amorphous SiO2 with 4.1 OH per nm², reaction O-H* + Mo(MeCp)(CO)2(NO) → O-Mo(CO)2(NO)* + MeCpH (Mo(MeCp)(CO)2(NO) = dicarbonyl(methylcyclopentadienyl)(nitrosyl)molybdenum) at a full inhibitor layer of acetic acid (bound by AcOH + OH* → C2H3O2* + H2O; 3.4 per nm²), 1.45 nm² cell | HSE06-D3(BJ)//r2SCAN+rVV10 (remark: not checked against measurements; one patch of a glass that a learned potential made; the slab has a lower form) | transition-state energy relative to the separated reactants: 1.96 eV | activation barrier from the adsorbed state: 2.72 eV | ETS(inhibited) − ETS(uninhibited), each at its best site: 1.42 eV | E(adsorbed products) − E(separated reactants): 0.39 eV | reaction energy from the separated reactants to the separated products: 1.00 eV
amorphous MoO3 with 4.1 OH per nm² (a model of molybdenum's native oxide), reaction Hf(NMe2)4 → Hf(NMe2)3* + NMe2* (Hf(NMe2)4 = tetrakis(dimethylamido)hafnium) at a full inhibitor layer of pyridine (bound by pyridine → C5H4N* + H*; 2.0 per nm²), 1.46 nm² cell, gas at 10 Pa | transition-state theory on optB88-vdW//r2SCAN+rVV10 (remark: not checked against measurements; a structure isn't fully relaxed; a surface atom is drawn up, over an unknown barrier; from a constrained structure, not a true saddle; its electronic state is in doubt; one patch of a glass that a learned potential made; the product can fall back, so it assumes a further step that takes 1 s; with estimated vibrations) | common logarithm of the net per-site reaction rate in s⁻¹ at 250 °C, competition from other reactions ignored: 2.3 | common logarithm of the net per-site reaction rate in s⁻¹ at 350 °C, competition from other reactions ignored: -0.6
bare a-HfO2, reaction [C6H5N]H* + MoO2Cl2 → [C6H5N]MoO2Cl* + HCl at a full inhibitor layer of aniline (bound by aniline → C6H6N* + H*; 1.7 per nm²), less one molecule per cell,, surface cell area 1.19 nm² | optB88-vdW//r2SCAN+rVV10 (remark: not checked against measurements; one patch of a glass that a learned potential made; the reference layer relaxed to a lower form) | reaction energy from the separated reactants to the separated products: -0.72 eV
bare TiN(100), bis(cyclopentadienyl)cobalt adsorbed, 1.16 nm² cell | transition-state theory on rev-vdW-DF2//r2SCAN+rVV10 (remark: not checked against measurements) | Arrhenius Ea for molecular desorption at 250 °C: 0.71 eV | lg(k_des/s⁻¹), molecular desorption, T = 150 °C: 8.5 | lg(k_des/s⁻¹), molecular desorption, T = 250 °C: 10.1 | lg(k_des/s⁻¹), molecular desorption, T = 350 °C: 11.2 | lg(k_des/s⁻¹), molecular desorption, T = 450 °C: 11.9
Si(100)-(2×1), with one H on each dimer atom, carrying the product of MoOF4 → MoOF4* (with new covalent bonds, with further changes of bonds), reaction MoF4(μ-O)* + H2 → MoHF3(μ-O)* + HF, 1.18 nm² slab cell, gas phase at 10 Pa | transition-state theory on HSE06-D3(BJ)//r2SCAN+rVV10 (remark: not checked against measurements; a higher saddle may lie on the way; other bonds change too; the precursor's own reaction is doubtful; the saddle may be that of another motion) | common logarithm of the net per-site reaction rate in s⁻¹ at 150 °C, competition from other reactions ignored: -6.1 | common logarithm of the net per-site reaction rate in s⁻¹ at 250 °C, competition from other reactions ignored: -4.0 | common logarithm of the net per-site reaction rate in s⁻¹ at 350 °C, competition from other reactions ignored: -2.6 | common logarithm of the net per-site reaction rate in s⁻¹ at 450 °C, competition from other reactions ignored: -1.5
clean (100) surface of copper, reaction C5H14NSi* → CH2* + C4H12NSi* at a full inhibitor layer of (dimethylamino)trimethylsilane (bound by SiMe3(NMe2) → SiC5H14N* + ½ H2; 2.0 per nm²), surface cell area 1.01 nm² | transition-state theory on rev-vdW-DF2//r2SCAN+rVV10 (remark: r2SCAN+rVV10 missed its lab check on layers' densities and losses; an unconfirmed saddle; faster ways of decomposing weren't searched; the product can fall back, so it assumes a further step that takes 1 s; the products may lie far above their lowest places; with estimated vibrations) | common logarithm of the net per-site reaction rate in s⁻¹ at 150 °C, competition from other reactions ignored: -12.0 | common logarithm of the net per-site reaction rate in s⁻¹ at 250 °C, competition from other reactions ignored: -9.7 | common logarithm of the net per-site reaction rate in s⁻¹ at 350 °C, competition from other reactions ignored: -8.1 | common logarithm of the net per-site reaction rate in s⁻¹ at 450 °C, competition from other reactions ignored: -7.0
Ru(0001) with a (2×2) overlayer of 0.25 ML O in hcp hollow sites, MoO2Cl2 adsorbed on a full inhibitor layer of (dimethylamino)trimethylsilane (bound by SiMe3(NMe2) → SiC3H9* + C2H6N*; 1.1 per nm²), less one molecule per cell,, surface cell area 1.76 nm² | transition-state theory on r2SCAN+rVV10 (remark: not checked against measurements; with estimated vibrations) | Arrhenius Ea for molecular desorption at 400 °C: 2.43 eV | log10(ν_des / s⁻¹) for desorption of the intact molecule at 400 °C: 17.2 | lg(k_des/s⁻¹), molecular desorption, T = 250 °C: -6.3 | lg(k_des/s⁻¹), molecular desorption, T = 400 °C: -1.0 | lg(k_des/s⁻¹), molecular desorption, T = 550 °C: 2.3
clean (110) surface of tungsten, tricarbonyl(cycloheptatriene)molybdenum adsorbed on a full inhibitor layer of 3-hexyne (bound by hexyne → C6H9* + ½ H2; 3.4 per nm²), less one molecule per cell,, 1.48 nm² slab cell, gas phase at 10 Pa | transition-state theory on optB88-vdW//r2SCAN+rVV10 (remark: not checked against measurements; it binds more strongly between the inhibitors; with estimated vibrations) | log10 of the equilibrium fractional coverage by the intact molecule at 250 °C, ignoring reactions: -6.8
non-crystalline Al2O3 with 7.2 surface OH groups per square nanometer, reaction C5H7O2* + H2O → Hacac + OH* at a full inhibitor layer of acetylacetone (enol) (bound by Hacac + OH* → C5H7O2* + H2O; 3.6 per nm²), 1.11 nm² slab cell, gas phase at 10 Pa | transition-state theory on rev-vdW-DF2//r2SCAN+rVV10 (remark: r2SCAN+rVV10 missed its lab check on layers' densities and losses; one patch of a glass that a learned potential made; the slab has a lower form; the top comes before the co-reactant splits) | Arrhenius activation energy of the reaction from the adsorbed state at 250 °C: 1.33 eV | log10[k(250 °C)/s⁻¹] for the adsorbed precursor state reacting: 0.6 | lg(k_rev/s⁻¹), T = 250 °C: 12.2 | log10 of the probability of reaction per gas-surface collision at 250 °C: -8.9
clean (100) surface of TiC, reaction MoOCl4 → MoCl4* + O*, surface cell area 1.21 nm² | RPBE//r2SCAN+rVV10 (remark: not checked against measurements) | reaction energy to the adsorbed products relative to the separated reactants (annealed surface): -1.83 eV
wurtzite CoO(0001) with 5.7 bridging OH per nm² (a model of cobalt's native oxide), reaction Ru(tmm)(CO)3 → Ru(tmm)(CO)2* + CO (Ru(tmm)(CO)3 = tricarbonyl(trimethylenemethane)ruthenium) at a full inhibitor layer of butylphosphonic acid (bound by BuPO3H2 → PC4H10O3* + H*; 2.8 per nm²), less one molecule per cell,, 1.40 nm² cell | rev-vdW-DF2//r2SCAN+rVV10 (remark: not checked against measurements; an unconfirmed saddle; this method nearly closes the oxide's gap) | transition-state energy relative to the separated reactants: 1.11 eV | activation barrier from the adsorbed state: 1.95 eV | ETS(inhibited) − ETS(uninhibited), each at its best site: 0.21 eV
non-crystalline Ta2O5 with 4.7 surface OH groups per square nanometer, reaction [C4H10O3P]* + Ru(tmm)(CO)3 → [C4H10O3P]Ru(tmm)(CO)2* + CO (Ru(tmm)(CO)3 = tricarbonyl(trimethylenemethane)ruthenium) at a full inhibitor layer of butylphosphonic acid (bound by BuPO3H2 + OH* → PC4H10O3* + H2O; 4.7 per nm²), less one molecule per cell,, surface cell area 1.27 nm² | r2SCAN+rVV10 (remark: an unconfirmed saddle; one patch of a glass that a learned potential made; the reference layer relaxed to a lower form; the slab has a lower form) | Bader charge of the reacting O atom at the transition state: -1.53 e | Bader charge of the reacting Ru atom at the transition state: 0.91 e | Bader charge of the reacting C atom at the transition state: 1.11 e
bare Ge(100), with buckled dimers (p(2×2)), reaction Si3H8 → SiH2(SiH3)* + SiH3*, 1.28 nm² cell | rev-vdW-DF2//r2SCAN+rVV10 (remark: r2SCAN+rVV10 missed its lab check on barriers; a lower path may exist) | activation barrier from the adsorbed state: 0.87 eV | transition-state energy relative to the separated reactants: 0.28 eV
Si0.5Ge0.5(100)-(2×1) with the dangling bond of each dimer atom saturated by one H, bis(ethylcyclopentadienyl)ruthenium adsorbed, surface cell area 1.22 nm² | transition-state theory on HSE06-D3(BJ)//r2SCAN+rVV10 (remark: not checked against measurements; one random arrangement of the alloy) | Arrhenius Ea for molecular desorption at 250 °C: 0.71 eV | lg(k_des/s⁻¹), molecular desorption, T = 150 °C: 8.7 | lg(k_des/s⁻¹), molecular desorption, T = 250 °C: 10.4 | lg(k_des/s⁻¹), molecular desorption, T = 350 °C: 11.4 | lg(k_des/s⁻¹), molecular desorption, T = 450 °C: 12.2
clean (0001) surface of cobalt, reaction Ru(EtCp)(dmpd) → C14H19Ru* + H* (by C-H scission; Ru(EtCp)(dmpd) = (2,4-dimethylpentadienyl)(ethylcyclopentadienyl)ruthenium), surface cell area 0.84 nm² | r2SCAN+rVV10 (remark: this method missed its lab check on barriers; a lower, reacted state exists; crowded by its periodic images; the saddle may be that of another motion) | activation barrier from the adsorbed state: 0.57 eV
CoSi2(111) (bare, Si-Co-Si termination), HfCl4 adsorbed on a full inhibitor layer of aniline (bound by aniline → C6H6N* + H*; 3.6 per nm²), less one molecule per cell,, surface cell area 1.10 nm² | r2SCAN+rVV10 | d_min(Hf_molecule–Si_surface): 3.22 Å | d_min(Cl_molecule–Si_surface): 2.30 Å | nearest-neighbour distance from the molecule's Hf to inhibitor N: 2.34 Å | height of the precursor Hf atom above the topmost heavy atom of the undisturbed layer: -2.3 Å | net Bader charge of the adsorbed molecule: -0.32 e
bare Pt(111), HfCl4 adsorbed on a full inhibitor layer of trimethoxy(propyl)silane (bound by Si(nPr)(OMe)3 → SiC6H15O3* + ½ H2; 1.8 per nm²), 1.67 nm² cell | transition-state theory on rev-vdW-DF2//r2SCAN+rVV10 (remark: not checked against measurements; with estimated vibrations) | lg(k_des/s⁻¹), molecular desorption, T = 150 °C: 4.5 | lg(k_des/s⁻¹), molecular desorption, T = 250 °C: 6.9 | lg(k_des/s⁻¹), molecular desorption, T = 350 °C: 8.5
clean (110) surface of molybdenum, MoO2Cl2 adsorbed on a full inhibitor layer of butanethiol (bound by BuSH → C4H9S* + ½ H2; 5.9 per nm²), surface cell area 1.54 nm² | transition-state theory on r2SCAN+rVV10 (remark: not checked against measurements; it binds more strongly between the inhibitors; the adsorbed precursor has a lower state, perhaps behind a barrier; the adsorbed precursor is ionized, so this holds only at about one per cell; with estimated vibrations) | log10(ν_des / s⁻¹) for desorption of the intact molecule at 400 °C: 16.4
amorphous WO3 with 4.1 OH/nm² (native-oxide model for W) after O-H* + MoO2Br2 → O-MoO2Br* + HBr, H2 adsorbed, 1.46 nm² slab cell, gas phase at 10 Pa | transition-state theory on rev-vdW-DF2//r2SCAN+rVV10 (remark: not checked against measurements; one patch of a glass that a learned potential made) | log10 of the equilibrium fractional coverage by the intact molecule at 250 °C, ignoring reactions: -7.2
Cu native-oxide surrogate, Cu2O(100) with 5.6 bridging OH per square nanometer, HfCl4 adsorbed on a full inhibitor layer of acetylacetone (enol) (bound by Hacac + OH* → C5H7O2* + H2O; 2.8 per nm²), less one molecule per cell,, surface cell area 1.43 nm² | optB88-vdW//r2SCAN+rVV10 (remark: not checked against measurements) | adsorption energy for molecular (undissociated) adsorption, negative if favourable: -1.85 eV